{"formula": "the gas-phase dissociative electron attachment e⁻ + ZnMe(hfac) → Zn(hfac)⁻ + CH3", "case": "hfac: hexafluoroacetylacetonato", "xc": "ωB97M-V//ωB97X-D3(BJ)", "remark": "not checked against measurements", "minimum energy thermochemically required for the reaction at 0 K [eV]": 0.79}
{"formula": "reduced-density amorphous InGaZnO₄ (ρ = 5.53 g cm⁻³)", "case": "Ga atom (bonded to 4 O; 3.21 Å from the defect) at interstitial H (charge +1; as a hydroxyl; nearest metals Zn at 2.5 Å, In at 2.6 Å, Zn at 2.6 Å, Ga at 2.7 Å and Zn at 2.9 Å)", "xc": "HSE06 on r2SCAN geometries", "remark": "such values missed their lab check; a learned potential made the glass; the structure isn't a minimum in HSE06; includes a lasting rearrangement of the glass", "gallium-71 quadrupolar coupling C_Q [MHz]": 16.5}
{"formula": "polar orthorhombic (Pca21) ZrO₂ with Sc on 3.12% of the cation sites and Ta on 3.12% of the cation sites", "case": "fully relaxed, single Zr₃₀ScTaO₆₄ SQS", "xc": "r2SCAN+rVV10", "volume per cation site [Å^3]": 33.76, "mean polar off-site displacement of the anion sublattice from fluorite [Å]": 0.288}
{"formula": "amorphous SiO₂ with 4.1 OH/nm²", "case": "(cyclopentadienyl)tris(dimethylamido)hafnium adsorbed on a full inhibitor layer of benzotriazole (bound by benzotriazole + OH* → C6H4N3* + H2O; 2.1 per nm²), less one molecule per cell,, simulation cell cross-section 1.45 nm²", "xc": "transition-state theory on optB88-vdW//r2SCAN+rVV10", "remark": "not checked against measurements; one patch of a glass that a learned potential made; the reference layer relaxed to a lower form; the slab has a lower form; with estimated vibrations", "Arrhenius parameter E_a of molecular desorption at 250 °C [eV]": 1.14, "150 °C rate constant for desorption as the intact molecule, as log10(k/s⁻¹)": 5.5, "250 °C rate constant for desorption as the intact molecule, as log10(k/s⁻¹)": 8.1, "350 °C rate constant for desorption as the intact molecule, as log10(k/s⁻¹)": 9.9}
{"formula": "HfZrO4", "sg": "Pc", "case": "interstitial Mg, an ordered alloy, in the lowest form on its migration path", "xc": "DFT-PBEsol", "remark": "a rival form or path lies close; not checked against measurements", "lowest principal value of the elastic dipole tensor for q = +2, E_F = E_VBM (positive = expansive) [eV]": 12.5, "median eigenvalue of P_ij for q = +2 and E_F = E_v (positive = lattice expansion) [eV]": 14.6, "elastic dipole tensor, max. principal value (q = +2, E_F at VBM, > 0 for expansion) [eV]": 28.4}
{"formula": "C₂H₄ on beta-Si₃N₄ (0001) having 6.0 OH/nm² plus 6.0 NH/nm²", "case": "adsorbed without dissociation, 0.67/nm²", "xc": "RPBE-D3//r2SCAN+rVV10", "remark": "not checked against measurements; the surface is metastable, as it has a lower form", "ΔE_ads (negative means binding) [eV]": -0.27}
{"formula": "the reaction SiCl4* → SiCl3* + Cl* on Ru/Si-terminated CsCl-type RuSi(110)", "xc": "rev-vdW-DF2", "remark": "not checked against measurements", "reaction energy at infinite separation of the adsorbed species [eV]": -1.08}
{"formula": "metal-ferroelectric-metal stack of (001)-oriented P4mm PbTiO₃ and Pd(001) electrodes at zero bias", "case": "16 cation planes thick, ending in TiO2 below and PbO above, fcc Pd strained to fit the film, abrupt single-domain model, polarized away from the top interface", "xc": "RPBE on r2SCAN+rVV10 geometries", "remark": "the same calculation in HSE06 missed its lab check; carriers spilled into the film in r2SCAN+rVV10, so barriers and fields reflect a pinned band edge, not the interface", "E_C − E_F at the interface that the polarisation points away from [eV]": 1.26, "electron SBH at the interface on the head side of the polarization vector [eV]": -0.10, "E_F − E_V at the interface that the polarisation points away from [eV]": 0.42, "hole barrier height for polarization directed toward the interface [eV]": 1.77}
{"formula": "zinc-blende boron phosphide", "case": "As interstitial (Asᵢ)", "xc": "r2SCAN with HSE06 band edges", "remark": "a lower state may be missing; not converged with the cell's size", "zero-phonon line for hole capture in charge state -1 [eV]": 1.28, "reorganization energy for hole capture by the q = -1 defect [eV]": 0.21, "mean phonon energy ħω for hole capture at q = -1 [meV]": 51, "lower-bound estimate of the Huang–Rhys parameter S for hole trapping in charge state -1": 4.1, "classical barrier ΔE_b for non-radiative hole capture in the -1 charge state [eV]": 1.39, "emission FWHM at 300 K for hole capture in charge state -1 [eV]": 0.28}
{"formula": "gas-phase reaction SbH3 → SbH2 + H", "xc": "PBE0-D3(BJ)", "enthalpy of bond dissociation at 298 K [kJ mol⁻¹]": 269.1, "molar reaction entropy Δ_rS_m at 298 K and 1 bar [J/(mol K)]": 116}
{"formula": "nickel monoaluminide (NiAl)", "sg": "Pm3̄m, no. 221", "case": "shear displacement by [001] across the (110) plane", "xc": "RPBE on r2SCAN geometries", "remark": "not checked against measurements", "unstable stacking fault energy γ_usf with in-plane relaxation also allowed [mJ/m²]": 653}
{"formula": "SiHCl(ads) → SiH(ads) + Cl(ads) on Si-terminated NbSi₂(101̄2)", "xc": "r2SCAN+rVV10//rev-vdW-DF2", "remark": "the same calculation in rev-vdW-DF2 missed its lab check; the saddle is mainly another motion than the bond's breaking", "intrinsic activation energy of the surface step, from the adsorbed reactant [eV]": 0.44}
{"formula": "amorphous TiO₂ with 4.1 OH/nm²", "case": "reaction O-H* + Hf(NMe2)4 → O-Hf(NMe2)3* + HNMe2 (Hf(NMe2)4 = tetrakis(dimethylamido)hafnium) at a full inhibitor layer of (dimethylamino)trimethylsilane (bound by SiMe3(NMe2) + H* → SiC3H9* + C2H7N; 3.4 per nm²), less one molecule per cell,, 1.46 nm² surface unit cell, gas-phase pressure of 10 Pa", "xc": "transition-state theory on r2SCAN+rVV10", "remark": "not checked against measurements; one patch of a glass that a learned potential made; with estimated vibrations", "log10(ν / s⁻¹) of the reaction out of the adsorbed state at 250 °C": 9.1, "log10 of the rate constant from the adsorbed state in s⁻¹ at 250 °C": 9.3, "log10 of the back-reaction rate constant in s⁻¹ at 250 °C": 3.1, "k_B T² d ln k_des/dT for the gaseous product at 250 °C [eV]": 0.62, "log10 of the prefactor of desorption of the gaseous product in s⁻¹ at 250 °C": 18.0, "log10 of the first-order rate constant for desorption of the gaseous product in s⁻¹ at 250 °C": 12.1}
{"formula": "Mo(110) with an adatom", "case": "reaction Mo(acac)* → Mo(acac)(g) at the added Mo atom (originally bonded to 4 Mo), 1.75 nm² cell", "xc": "r2SCAN+rVV10", "remark": "not checked against measurements; a state may be metastable; another spin state is close in energy", "desorption energy of the volatile etch product [eV]": 6.75}
{"formula": "unsupported 7-cation-layer (101) slab cleaved from ferroelectric o-HfO₂ (Pca21)", "case": "bare slab, polar direction along c", "xc": "HSE06 on r2SCAN+rVV10 geometries", "remark": "not checked against measurements; it may have no barrier to the lower form; only metastable; the k-mesh can miss a band edge", "bulk-referenced electron affinity (positive polarization face) [eV]": 0.21, "bulk-based EA of the negatively polarized surface [eV]": 2.64}
{"formula": "gaseous MoCp2(OMe)", "case": "name: bis(cyclopentadienyl)(methoxo)molybdenum", "xc": "binary-encounter-Bethe (BEB) theory on Hartree-Fock orbitals with an ωB97M-V threshold", "remark": "not checked against measurements; Hartree-Fock's electronic state may differ from DFT's", "total EI cross section (50 eV) [Å²]": 29.3, "total EI cross section (70 eV) [Å²]": 31.1, "total EI cross section (100 eV) [Å²]": 30.4, "total EI cross section (200 eV) [Å²]": 24.3, "total EI cross section (500 eV) [Å²]": 14.3, "total EI cross section (1000 eV) [Å²]": 8.72}
{"formula": "θ-TaN", "sg": "P-6m2", "case": "Ti on Ta's site next to a vacancy of Ta, in the lowest form on its migration path", "xc": "RPBE", "remark": "not checked against measurements", "relaxation volume ΔV_rel [Å^3]": -5.3, "on-site magnetic moment of the solute [μB]": 0.0, "defect-induced change in total magnetic moment [μB]": 0.0}
{"formula": "RbAu4In6", "sg": "P-6m2", "case": "r2SCAN structure", "xc": "r2SCAN + SOC", "Fermi velocity averaged over the Fermi surface [×10⁵ m/s]": 8.98}
{"formula": "C in place of one Si atom 1.6 Å below the Ni/Si-terminated NiSi(010) surface", "case": "axes b < a < c", "xc": "BEEF-vdW on rescaled rev-vdW-DF2 geometries", "remark": "the same calculation in rev-vdW-DF2 missed its lab check on pure metals; metastable, as a structure with a displaced host atom lies lower", "substitution energy of C for Si (C referenced to gas-phase CH₄ minus 2 H₂, Si to solid Si) [eV]": 3.89, "segregation energy relative to the equivalent site 5.0 Å below the surface (negative if this site is favored) [eV]": -0.37}
{"formula": "cobalt disilicide (CoSi₂)", "sg": "Fm3̄m, no. 225", "case": "V_CoV_Si", "xc": "DFT-PBEsol", "remark": "the same calculation in r2SCAN missed its lab check on diffusion in compounds", "effective energy of formation of the defect at 300 °C, stoichiometric crystal [eV]": 3.05}
{"formula": "SiBr₂Cl* on Si-terminated C54-TiSi₂(111)", "xc": "RPBE//rev-vdW-DF2", "remark": "the same calculation in rev-vdW-DF2 missed its lab check", "formation energy (gas-phase reference states: HCl, SiH₄, HBr, H₂) [eV]": -2.13}
{"formula": "amorphous Al₂O₃ with 7.2 OH/nm²", "case": "reaction [C5H5N]* + MoO2Cl2 → [C5H5N]·MoO2Cl2 at a full inhibitor layer of pyridine (bound by pyridine → pyridine*; 0.9 per nm²), simulation cell cross-section 1.11 nm²", "xc": "optB88-vdW//r2SCAN+rVV10", "remark": "not checked against measurements; one patch of a glass that a learned potential made; the slab has a lower form", "energy of the transition state with respect to the separated reactants [eV]": -0.13, "barrier height measured from the adsorbed state [eV]": 1.61, "adsorbed-product state energy with respect to the isolated reactants [eV]": -0.60, "ΔE_rxn (separated reactants → separated products) [eV]": 0.66}
{"formula": "bare Mo(110) versus bare amorphous HfO2", "case": "initial uptake of MoCl5 after the inhibitor aniline (100 Pa; a layer with a one-molecule gap in each cell wherever it stays), gas-phase precursor at a pressure of 10 Pa", "xc": "transition-state theory on rev-vdW-DF2//r2SCAN+rVV10 (no better than guessing on published processes)", "remark": "this method missed its lab check on sticking probabilities; first steps on ideal surfaces, not a film's selectivity; one patch of a glass that a learned potential made; this approach missed its lab check on selectivity; uptake on Mo(110) may be too high; uptake on bare HfO2 may be too high", "log10 of the uptake rate on Mo(110) over that on bare HfO2 (250 °C)": 0.0, "log10 of the uptake rate on Mo(110) over that on bare HfO2 (400 °C)": 0.0, "log10 of the uptake rate on Mo(110) over that on bare HfO2 (550 °C)": 0.0}
{"formula": "CH₂ adsorbed on the Ir (111) facet", "xc": "r2SCAN+rVV10//rev-vdW-DF2", "remark": "the same calculation in rev-vdW-DF2 missed its lab check; some starts fell apart, so it may be short-lived", "ΔE_form (ref. CH₄(g) and H₂(g)) [eV]": 0.64}